{"formula": "Mo6AlPt", "sg": "Pm-3, cubic", "xc": "GGA-PBE", "remark": "doubtful: it includes the strain energy of another functional's geometry", "energy of mixing from Mo3Al and Mo3Pt in the Pm-3n structure [meV/atom]": -8.415}